Q: What does GGA-PBE give for the (010) surface of TiNbMo2 (Imm2) (4.5 Å film)?
A: The E_surf is 2.4 J/m².

Task: estimate the optB88-vdW result for Pt2Ge3 (100) (Pnma) (8.2 Å thin film) (remark: doubtful: it includes the strain energy of another functional's geometry).
Answer: E_surf 1.6 J/m²

Q: What does PBE+D3(BJ) give for epsilon-GaTe (P-6m2)?
A: The a is 4.081 Å, the c lattice constant is 16.53 Å, the mass density is 5.497 g/cm3, the average nearest-neighbor distance is 2.563 Å and the mean interlayer d-spacing is 8.263 Å.
In experiments on GaTe (monoclinic, C2/m), the density is 5.44 g/cm³.

Q: What does r²SCAN give for the neutral V_{As} defect (site 6 of 6) in AlGaAs2 (Cm) (supercell of 36 atoms)?
A: The average outward breathing displacement of the defect's nearest neighbours is -0.127 Å and the largest host-atom relaxation distance is 0.420 Å.